First-principles data

At the r2SCAN+rVV10 with HSE06 band edges level, a vacancy on the In sublattice (V_In) in In2SrSe4 in Fddd (Wyck. 32h, x/a = 0.09, y/b = 0.0, z/c = 0.95) (remark: further charges may be stable) shows a transition level above valence band (+1/-1) of 1.11 eV, a transition level below conduction band (+1/-1) of 1.44 eV, a transition level above valence band (-2/-3) of 1.84 eV and a transition level below conduction band (-2/-3) of 0.71 eV.
At the r2SCAN with HSE06 band edges level, a S substitutional on P (S_P) in cadmium tetraphosphide (CdP4) in P21/c (4e Wyckoff site, (x, y, z) = (0.26, 0.21, 0.75)) (remark: further charges may be stable) shows a transition level above valence band (+1/-1) of 0.65 eV and a transition level below conduction band (+1/-1) of 0.38 eV.
At the HSE06 level, La on Zr's site next to N on O's site in ZrSiO4 in I41/amd (remark: La_Zr–N_O(+5) may not be converged; La_Zr–N_O(+4) may not be converged; the host may rearrange around La_Zr–N_O(+4); the host may rearrange around La_Zr–N_O(+5)) shows a transition level above valence band (+5/+4) of 0.22 eV and a transition level below conduction band (+5/+4) of 6.23 eV.
According to HSE06, an Al substitutional on Si (Al_Si) in gamma-dicalcium silicate (remark: further charges may be stable) has a transition level above valence band (+1/0) of 0.63 eV, a transition level below conduction band (+1/0) of 5.32 eV, a transition level above valence band (0/-1) of 1.15 eV and a transition level below conduction band (0/-1) of 4.80 eV.
At the HSE06 level, a F substitutional on Se (F_Se) in Bi4Se3S3 in Pmc21 (Wyckoff position 2a (0, 0.05, 0.71)) (remark: further charges may be stable) shows a transition level above valence band (+1/-1) of 1.67 eV and a transition level below conduction band (+1/-1) of 0.02 eV.
At the r2SCAN with HSE06 band edges level, a Sn substitutional on Bi (Sn_Bi) in Mo5Bi14O36 in C2 (4c site (0.24, 0.0, 0.81)) shows a transition level above valence band (+1/-1) of 2.04 eV and a transition level below conduction band (+1/-1) of 1.60 eV.
According to DD-RSH-CAM, a Li substitutional on Zn (Li_Zn) in ZnGeAsP in Cc has a transition level above valence band (0/-1) of 0.03 eV and a transition level below conduction band (0/-1) of 1.66 eV.
At the HSE06 level, a Hf substitutional on Ga next to a C substitutional on O (Hf_Ga–C_O) in β-gallium oxide (remark: the host may rearrange around C_O–Hf_Ga(+2)) shows a transition level above valence band (+2/+1) of 1.95 eV and a transition level below conduction band (+2/+1) of 2.23 eV.